{"compound": "In₃GaO₆", "space_group": "R3, rhombohedral", "system": "neutral vacancy on the In sublattice (site 2 of 3), 40-atom cell", "method": "PBE", "average nearest-neighbor outward relaxation at the defect site [angstrom]": 0.175, "max. displacement of host atoms [angstrom]": 0.285}
{"compound": "Cd₄S₃Se", "space_group": "Cm, monoclinic", "system": "(010) surface, 8.5 Å film", "method": "LDA", "E_vac − E_VBM [eV]": 6.2}
{"compound": "Hf₂ZrTiS₈", "space_group": "C2/m, monoclinic", "method": "PBE+D3(BJ)", "enthalpy of formation [eV per atom]": -1.6}
{"compound": "MgCdS₂", "space_group": "P3m1, trigonal", "system": "(112̄0) surface, 6.1 Å film", "method": "LDA", "remark": "doubtful: it includes the strain energy of another functional's geometry", "E_surf [J/m²]": 0.6}
{"compound": "WMoN₂", "space_group": "P3m1, trigonal", "system": "neutral vacancy on the Mo sublattice (site 1 of 2), under -2% of biaxial strain in the (0001) plane, 32-atom cell, from the pure elements", "method": "MACE-MPA-0 (machine-learned potential)", "formation energy E_f [eV]": 0.8}
{"compound": "SnSiC2", "space_group": "P-6m2", "method": "rVV10", "average volume per atom [Å^3/atom]": 18}
{"compound": "WMoS₂Te₂", "space_group": "P6̄m2, hexagonal", "system": "P substitutional on S, 1 in 8", "method": "r2SCAN+rVV10", "remark": "doubtful", "total magnetic moment per cell [μ_B]": 0.231, "largest local spin magnetic moment μ_spin [μ_B]": 0.027}
{"compound": "Sc₂InGaN₄", "space_group": "I4/mmm, tetragonal", "method": "LAK", "remark": "doubtful: it includes the strain energy of another functional's geometry", "E_mix (ref. ScInN₂ and ScGaN₂, both P4/mmm) [meV per atom]": 2.436}